TiZrC2 (No. 123) by PBE -> elastic modulus C13 106.7 GPa, elastic modulus C33 478.3 GPa, elastic modulus C44 157.7 GPa, Poisson's ratio from the Hill-averaged bulk and shear moduli 0.209, longitudinal sound velocity v_l (polycrystalline) 8.817 km s⁻¹, polycrystalline shear wave velocity 5.349 km s⁻¹
Ge2SSe (P1) by LDA -> average volume per atom 20 Å3/atom
Hg5SeTe4 (I-4) by PET-OMat-S+D3(BJ) (machine-learned potential) -> lowest q = 0 optical phonon frequency ν_opt (minus sign if imaginary) 22.18 cm⁻¹
InGa4BN6 (P3m1) by PBEsol -> theoretical VBM–CBM gap 0.8 eV
ScInN2 (No. 156) by PBEsol -> elastic modulus C33 158.6 GPa, elastic modulus C44 48.46 GPa
Cd3STe2 (No. 8), under 1 GPa by AM05 -> theoretical VBM–CBM gap 0.3 eV
famatinite Cu3SbS4, biaxially strained by +0.75% in the (001) plane by r2SCAN -> unit-cell edge length a 5.412 Å, lattice parameter c 10.63 Å, ρ_calc 4.699 g/cm^3, mean nearest-neighbor separation 2.311 Å, shortest S–neighbor distance in the first coordination shell 2.291 Å, maximum distance from S to its first-shell neighbors 2.442 Å [experimental value: unstrained Cu3SbS4 (famatinite, I-42m): a = 5.38, c = 10.76 Å, density 4.52 g/cm³ (given as specific gravity)]
Mo2N (No. 166), cell parameters taken from Ti2N by PBE -> average DOS within approximately ±0.2 eV of the Fermi level 0.627 states/eV per atom, average Fermi velocity 4.652 10⁵ m/s
CsCl-type AuZn by vdW-DF-cx -> ΔE_f -0.2 eV atom⁻¹ [experimental value: formation enthalpy -46.1 kJ/mol (298 K)]
KLaTi2O6 (Amm2) by PBEsol -> average electron effective mass 0.97 m0
PbZnSSe (No. 123), under 6 GPa by SevenNet-l3i5 (machine-learned potential) -> average volume per atom 22 Å3/atom
SiPb (No. 186), under 2 GPa by LDA -> average volume per atom 28 Å3/atom